Calculated properties

We ran TPSS on In3As2Sb (space group I-4m2) and found that its formation energy is -0.14 eV/atom.
When lithium titanium silicate (space group P4/nmm) (under biaxial strain of +1.5% in the (001) plane) is calculated with DFT-PBEsol, the calculated band gap is 3.28 eV.
We ran vdW-DF-cx on ordered Mg0.5Zn0.5O (space group P3m1) and found that its formation energy is -2.29 eV/atom.
We ran DFT-PBE on HfTi4N5 (space group I4/m) (-2.4% uniaxial strain along [100]) and found that its lattice constant c is 4.344 Å, its density is 7.350 g/cm³, its mean distance to the nearest neighbour is 2.092 Å, its shortest distance from N to its first shell of neighbours is 2.059 Å, its longest distance from N to its first shell of neighbours is 2.193 Å and its mean transverse strain is 0.504 %.
We ran TPSS on LiAuSn2 (space group P-3m1) and found that its density of states within about 0.2 eV of the Fermi level is 0.355 states/eV per atom and its mean Fermi velocity is 9.762 10⁵ m/s.
We ran DFT-r2SCAN on W3Re (space group P2/m) (remark: doubtful: it includes the strain energy of another functional's geometry) and found that its formation energy is 0.04 eV/atom.
We ran DFT-PBEsol on HfZrO4 (space group P-4m2) (+0.5% biaxial strain in the (001) plane) and found that its static dielectric constant is 67.4. Experimentally, Hf0.5Zr0.5O2 (alloy) has a static permittivity of 61 (10 nm film, 1 kHz, zero bias, oxygen-deficient (0.1 s ozone dose), mixed orthorhombic/tetragonal, small-signal capacitance).
We ran DFT-PBEsol on Sr2BiTaO6 (space group R-3) and found that its static dielectric constant is 121.8.